Calculated properties

gaseous Si(OSiH3), name: (siloxo)silicon | binary-encounter-Bethe (BEB) theory on Hartree-Fock orbitals with an ωB97M-V threshold (remark: not checked against measurements) | k$_{ion}$ (Maxwellian electrons, k$_{BT}$ = 2 eV): 1.1e-15 m³/s | k$_{ion}$ (Maxwellian electrons, k$_{BT}$ = 3 eV): 4.7e-15 m³/s | k$_{ion}$ (Maxwellian electrons, k$_{BT}$ = 5 eV): 2e-14 m³/s | k$_{ion}$ (Maxwellian electrons, k$_{BT}$ = 10 eV): 7.9e-14 m³/s
pristine Ru(0001), reaction Hf(OiPr)4 → C12H27HfO4* + H* (by C-H scission; Hf(OiPr)4 = tetraisopropoxohafnium) at a full inhibitor layer of aniline (bound by aniline → C6H6N* + ½ H2; 1.9 per nm²), cell footprint 1.57 nm², gas pressure set to 10 Pa | transition-state theory on rev-vdW-DF2//r²SCAN+rVV10 (remark: not checked against measurements; an unconfirmed saddle; with estimated vibrations) | Arrhenius activation energy at 250 °C, relative to the adsorbed state: 0.94 eV | log10 of the surface reaction rate constant relative to the adsorbed state, k in s⁻¹, T = 250 °C: 4.1 | log10 of the rate constant of the reverse reaction in s⁻¹ at 250 °C: 8.6 | decadic logarithm of the reaction probability per incident molecule at 250 °C: -1.0